Simulation summary

According to LAK on r²SCAN geometries, an O atom (bonded to 4 Zn; 4.00 Å from the defect) at interstitial H (charge +1; as a hydroxyl; nearest metals Zn at 2.4 Å, Zn at 2.5 Å, Zn at 2.6 Å, In at 2.7 Å and Zn at 2.8 Å) in amorphous indium-zinc oxide (1:3 In:Zn) (remark: such values missed their lab check; a learned potential made the glass; includes a lasting rearrangement of the glass) has a ¹⁷O quadrupole coupling C_Q (eQV_zz/h) of 2.78 MHz.
At the r²SCAN+rVV10 level, wurtzite GaN with B replacing Ga at the 180° domain wall on (10-10) (zigzag IDB*, defect charge 0 e, 1 defect/99 Å² of domain wall) shows a shortest bond length of B at its most favourable position at the domain wall of 1.65 Å, a q_Bader(B) at the most stable domain-wall site of 2.20 e, a shortest boron bond in the energetically preferred domain of 1.65 Å and a Bader atomic charge of B in the domain where it is most stable of 2.19 e.
At the RPBE//rev-vdW-DF2 level, the elementary step SiI3N(CH3)2* + * → SiI2N(CH3)2* + I* on NbSi2(10-12) with Si termination (remark: further bonds break past the saddle; the reactant is unbound in this method, so this means little) shows a transition-state energy relative to the adsorbed reactant of 0.11 eV.
At the PBEsol (partly with r²SCAN force constants) + T-matrix and Boltzmann transport level, Mg_i in AlN (charge state +2, free-carrier scattering neglected, defect concentration 1 × 10²⁰ cm⁻³, directionally averaged) (remark: the same calculation in r2SCAN missed its lab check on dopants that give free carriers; the defect's scattering is probably a little low) shows a κL (300 K, boundary MFP 20 nm) of 25.1 W/(m·K), a κL (300 K, boundary MFP 100 nm) of 51.3 W/(m·K) and a κL (300 K, boundary MFP 1000 nm) of 97.3 W/(m·K).
At the rev-vdW-DF2 level, Co at the coincidence interface of Cu(111) with two sheets of graphene (one solute atom per 0.66 nm², matched at 12:13 surface cells, rotated by 16.1°, graphene strained by -1.5% and -1.5%) (remark: the same calculation in r2SCAN missed its lab check; an idealized interface, with no sites tried inside the graphene) shows a change in work of separation per solute atom (Rice-Wang model, solute left on the graphene surface, negative for embrittlement) of 3.61 eV.
At the rev-vdW-DF2 level, an adlayer of atomic O on Ru(10-11) (0.93 nm² cell) (remark: the surface itself rearranges; a forced packing, past saturation) shows an E_f per adsorbate at 16.2 nm⁻² (average, referenced to O2(g)) of -1.99 eV.
At the ωB97M-V//ωB97X-D3(BJ) level, the gas-phase dissociative ionization e⁻ + SiCl(NHMe) → SiCl + NHMe⁺ (rearranged) + 2 e⁻ (remark: not checked against measurements) shows a thermochemical reaction threshold ΔE(0 K) of 10.28 eV.
According to ωB97M-V//ωB97X-D3(BJ), H atom loss from gaseous AsHBr to form AsBr (remark: not checked against measurements) has a D_0 of 2.75 eV.
According to BEEF-vdW + harmonic transition-state theory on rescaled rev-vdW-DF2 geometries and vibrations, inward diffusion of N at the Al/Ni-terminated NiAl(110) surface (1.4 N atoms/nm², from its most stable site up to 2.15 Å deep to that 2.15 to 4.3 Å deep) (remark: not checked against measurements) has a log10 of the rate coefficient in 1/s at 200 °C of 2.5, a log10 of the rate coefficient in 1/s at 300 °C of 4.3 and a log10 of the rate coefficient in 1/s at 400 °C of 5.6.
According to RPBE on rescaled r²SCAN geometries, H bound to the Si vacancy in Ni2Si in No. 62 (nearest neighbors of H: 5 Ni) (remark: not checked against measurements) has a ZPE-uncorrected E_bind(H_i–vacancy) with attraction taken as positive of 1.04 eV and a vacancy trap binding energy for the hydrogen interstitial (attraction positive, r2SCAN ZPVE included) of 1.05 eV.
At the transition-state theory on rev-vdW-DF2//r²SCAN+rVV10 level, Mo(CO)6 adsorbed on a full inhibitor layer of pivalic acid (bound by tBuCOOH + OH* → C5H9O2* + H2O; 3.6 per nm²), less one molecule per cell, on a-Al2O3 with an OH site density of 7.2 sites/nm² (1.11 nm² surface unit cell, gas-phase pressure of 10 Pa) (remark: not checked against measurements; one patch of a glass that a learned potential made; the slab has a lower form; with estimated vibrations) shows a common logarithm of the fraction of sites occupied by the intact molecule at equilibrium at 250 °C, disregarding reactions of -9.1.
According to rev-vdW-DF2, the dissociation of adsorbed RuCl4 into adsorbed RuCl3 and adsorbed Cl on the Ru/Si-terminated (110) surface of CsCl-type RuSi (remark: this method missed its lab check; further bonds break past the saddle) has a transition-state energy relative to the adsorbed reactant of 0.36 eV and an ETS − E(gas-phase reactant) of -3.98 eV.
At the HSE06 on r²SCAN geometries level, an O atom (bonded to 3 Ga at 1.83 to 1.90 Å) in amorphous gallium-zinc oxide (2:1 Ga:Zn) (no defects, quench #1) (remark: such values missed their lab check; a learned potential made the glass) shows a ¹⁷O quadrupole coupling C_Q (eQV_zz/h) of 6.35 MHz.
At the r2SCAN level, Sr-Zr co-doped wurtzite GaN with 12.5% Sr and 12.5% Zr on the cation sites (unstressed, disorder represented by a single Ga36Sr6Zr6N48 quasirandom cell) (remark: not checked against measurements) shows an a-axis lattice parameter of 3.343 Å and a unit-cell dimension along the c axis of 5.330 Å.
At the PBEsol level, (Ta, N) co-substituted perovskite CaTiO3 (1 Ta on Ti sites and 1 N on O sites per 8 formula units) (zero-stress geometry in P1, lowest-energy atomic arrangement found, axes chosen so that apc ≤ bpc ≤ cpc) (remark: the same calculation in PBEsol on the r2SCAN+rVV10 structure missed its lab check) shows an optical dielectric constant along the a axis of 6.14, an electronic dielectric constant ε∞ along b of 6.19 and an optical permittivity ε∞ along c of 6.54.
At the harmonic transition-state theory on RPBE//rev-vdW-DF2 level, H2* → 2 H* on H-precovered Mo(110) (10.7 H/nm²) (1.12 nm² of surface per periodic cell) shows a base-10 logarithm of the per-site reverse rate constant in s⁻¹ at 300 °C and unit coverages of 4.6 and a decadic logarithm of the reactive sticking coefficient at 300 °C in the absence of blocking by the layer of -2.0.
According to ωB97M-V//ωB97X-D3(BJ), ion-pair production in the gas phase (e + SnH2(OH)2 → SnH2(OH)⁺ + OH⁻ + e) (remark: not checked against measurements) has a thermochemical reaction threshold ΔE(0 K) of 9.68 eV.
According to r²SCAN ΔSCF, an O atom (neighbours Ga at 1.82 Å (which has 4 O), In at 2.08 Å (5 O), In at 2.23 Å (6 O); 3.39 Å from the defect) at an O vacancy (charge 0; the missing O was bonded to 3 In and 1 Zn; nearest metals Zn at 1.7 Å, In at 1.8 Å, In at 2.2 Å, In at 2.6 Å and Zn at 3.5 Å) in amorphous phase of In-Ga-Zn-O with 2:1:1 cation stoichiometry (remark: not checked against measurements; a learned potential made the glass) has a XPS chemical shift ΔEb of the O 1s level relative to its mean in the defect-free film of 0.13 eV.
At the transition-state theory on r²SCAN+rVV10 level, the reaction O-H* + Ru(tmm)(CO)3 → O-Ru(CO)3(tmm·H)* (Ru(tmm)(CO)3 = tricarbonyl(trimethylenemethane)ruthenium) at a full inhibitor layer of (dimethylamino)trimethylsilane (bound by SiMe3(NMe2) + H* → SiC3H9* + C2H7N; 2.7 per nm²), less one molecule per cell, on a-MoO3 surface (4.1 OH nm⁻²) representing the native oxide of molybdenum (1.46 nm² surface unit cell, gas-phase pressure of 10 Pa) (remark: not checked against measurements; a structure isn't fully relaxed; from a constrained structure, not a true saddle; one patch of a glass that a learned potential made; the product can fall back, so it assumes a further step that takes 1 s; with estimated vibrations) shows a log₁₀ of the net reaction rate per surface site (s⁻¹) at 150 °C, side reactions ignored of -3.1, a log₁₀ of the net reaction rate per surface site (s⁻¹) at 250 °C, side reactions ignored of -5.1 and a log₁₀ of the net reaction rate per surface site (s⁻¹) at 350 °C, side reactions ignored of -6.4.
At the ωB97M-V//r²SCAN+rVV10 level, the etch step (*O)3SiCl + H2O(g) → (*O)3Si(OH) + HCl(g) (H2O replacing Cl) on α-cristobalite SiO2(101) with 4.9 Cl per nm² (1.63 nm² cell) (remark: r2SCAN+rVV10 missed its lab check on barriers; a higher saddle may lie on the way) shows an Ea from the adsorbed state of 0.96 eV, a transition-state energy relative to the separated reactants of 0.67 eV, a reverse barrier from the adsorbed products of 1.10 eV and a highest overall barrier between any state and a later state, with the desorption step counted of 0.96 eV.
According to HSE06, tetragonal (P42/nmc) Hf0.5Zr0.5O2:Eu with Eu at a cation-site fraction of 6.25% and compensating V_O at an O-site fraction of 1.56% (unstressed, disorder represented by a single Hf15Zr15Eu2O63 quasirandom cell) (remark: not checked against measurements; the tetragonal cell is distorted, and is tetragonal only on average) has a tr(ε∞)/3 of 4.53.
At the PBE0-D3(BJ)//ωB97X-D3(BJ) level, the ionizing collision of an electron with a free NiPr molecule producing (CH3)2CN + H⁺ + 2e (parent molecule: isopropylnitrene) (remark: not checked against measurements) shows a thermochemical reaction threshold ΔE(0 K) of 14.81 eV.
At the PBEsol level, CdTe in No. 216 (under [100] uniaxial tensile stress) shows a tensile stress (true) at 15% extension of 4.83 GPa, a tensile stress (true) at 17.5% extension of 5.79 GPa, a tensile stress (true) at 20% extension of 6.77 GPa, a tensile stress (true) at 22.5% extension of 7.73 GPa, a tensile stress (true) at 25% extension of 8.67 GPa and a tensile stress (true) at 27.5% extension of 9.55 GPa.
At the r²SCAN with half a core hole level, an O atom (neighbours Ga at 1.82 Å (which has 4 O), In at 2.19 Å (5 O), In at 2.22 Å (5 O)) in amorphous InGaZnO4 of low density (4.75 g/cm³) (defect-free, quenched sample 4, 1 eV broadening, energy scale calibrated to ZnO's measured peak) (remark: not checked against measurements; a learned potential made the glass) shows an O K-edge absorption cross section at the 1st of 3 peaks of 0.93 Mb, an oxygen K-edge photoabsorption cross section at peak 2 of 3 of 1.06 Mb and a photoabsorption cross-section σ at the 3rd of 3 O K-edge peaks of 0.51 Mb.